formula & space group & functional & volume [Å³/atom] \\
\hline
La₆NO₅ & No. 12 & r2SCAN+rVV10 & 17.1 \\
W₅Nb₃Ta & No. 44 & HSE06 & 16.6 \\
In3Bi2SbS6 & Cm & r2SCAN+rVV10+SOC & 26.5 \\
Mn2CuCoSe4 & P-42m & MACE-MPA-0 (machine-learned potential) & 22.9 \\